compound; system; method; result
second intermediate of the Si(OH)F₂–GeH₃ cluster (modelling SiGe) during hydrolytic cleavage of its Si–Ge bond in water; "3 further explicit waters, in pure water, associative path; at this point: with the bond broken and a new group on the center"; ωB97M-V/SMD//B3LYP-D4; "intrinsic atomic orbital charge on the central Si 2.06 e; intrinsic atomic orbital charge on the leaving Ge -0.30 e"
third transition state in the aqueous cleavage of the Si-Si bond of SiH(OH)-SiH2 in the ring SiH(OH)(SiH2)5 (a cluster model of amorphous silicon) by F⁻; "3 further explicit waters, etchant at 1 mol/L, associative path; at this point: H transfer"; ωB97M-V/SMD//B3LYP-D4; "intrinsic atomic orbital charge on the central Si 1.28 e; intrinsic atomic orbital charge on the leaving Si -0.15 e"
third transition state in the aqueous cleavage of the Si-Si bond of Si(OH)3-SiH2PH2 (a cluster model of phosphorus-doped silicon) by HF; "3 further explicit waters, etchant at 1 mol/L, associative path; at this point: H transfer"; ωB97M-V/SMD//B3LYP-D4; "intrinsic atomic orbital charge on the central Si 2.00 e; intrinsic atomic orbital charge on the leaving Si -0.05 e"
the second intermediate in the aqueous cleavage of the Si-H bond of SiH(OH)2-H by OH⁻; "3 further explicit waters, etchant at 1 mol/L, associative path; at this point: with the bond broken and a new group on the center"; ωB97M-V/SMD//B3LYP-D4; "intrinsic atomic orbital charge on the central Si 1.66 e; intrinsic atomic orbital charge on the leaving H -0.53 e"